compound, theory, calculated electronic band gap [eV], expt.
zinc-blende boron phosphide, PBE, 1.2, band gap 2.0 eV (298 K)